First-principles data

Formula  Symmetry  Case  Functional  Remark  Result
Pd3AgTe  P21/m  (010) surface, 7.1 Å film  r2SCAN+SOC  doubtful: it includes the strain energy of another functional's geometry  surface energy 0.87 J/m2
Mn$_{2}$CoAl$_{3}$  P4/mmm, no. 123  -  DFT-PBEsol  -  density of states within about 0.4 eV of the Fermi level 0.523 states/eV per atom; spin polarisation near the Fermi level -26.25 %; largest spin moment on one atom 2.274 μB
SrGa$_{2}$Si$_{2}$  P-3m1, no. 164  -  PET-OMat-S (machine-learned potential)  without LO-TO splitting  highest zone-center phonon frequency 275 cm-1
AgCu2Al  P4mm  neutral Cu vacancy (8-fold site), 32-atom cell  DFT (LDA)  -  density of states within about 0.4 eV of the Fermi level 0.279 states/eV per atom